Formula & System & Method & Remark & Indium-115 quadrupolar coupling C_Q [MHz] & Asymmetry parameter η of the electric field gradient tensor \\
\hline
low-density amorphous InGaZnO4 (5.53 g/cm³) & In atom (bonded to 6 O at 2.10 to 2.28 Å), sample 8, generated by quenching, no defect introduced & r2SCAN & such values missed their lab check, which had only other elements; a learned potential made the glass & -130 & 0.66 \\